First-principles data

| compound | space group | system | functional | computed min. direct gap [eV] |
|---|---|---|---|---|
| TeAsI | No. 11 | 2D form, 2 layers | HSE06+D3 | 1.512 |
| K2Ag2GeSe4 | Fddd | (010) surface, 6.8 Å film | HSE06 hybrid DFT | 2.555 |